Simulation summary

compound; space group; system; functional; remark; result
orthorhombic Ba3CaMg; Cmcm; -; PET-MAD-S 1.6 (machine-learned potential); -; "shear modulus (Hill average) 5.58 GPa; Young's modulus (Hill average) 14.21 GPa; Poisson's ratio (Hill average) 0.274; longitudinal speed of sound in a polycrystal 2.384 km/s; transverse speed of sound in a polycrystal 1.330 km/s; elastic Debye temperature 119.5 K"
(1 0 0) tetragonal TiIrCoGe surface; I-4m2; 5.8-Å-thick slab; HISS; doubtful: it includes the strain energy of another functional's geometry; surface energy 2.9 J/m2